Calculations on aluminum interfacial diffusion at the coincidence-lattice interface of Ru(0001) against N-terminated TiN(111) (lattices matched 16:13 by surface cells, in-plane rotation 13.9°, TiN lattice strained to fit by 0.3% and 0.3%) with RPBE (remark: the same calculation in r2SCAN missed its lab check; an idealized interface) yield an Al_Ru–V_Ru pair migration barrier along [2-1-10] of 2.19 eV and an Al_Ru–V_Ru pair migration barrier along [01-10] of 2.19 eV.
Calculations on boundary diffusion of Al in hcp Ru along the (11-24)[1-100] symmetric tilt boundary with RPBE (remark: the same calculation in r2SCAN missed its lab check) yield an Al_Ru–V_Ru pair migration barrier along [1-100] of 1.54 eV, an Al_Ru–V_Ru pair migration barrier along [22-4-3] of 1.55 eV, a migration energy of the Al interstitial or interstitialcy along [1-100] of 2.11 eV and a migration energy of the Al interstitial or interstitialcy along [22-4-3] of 1.78 eV.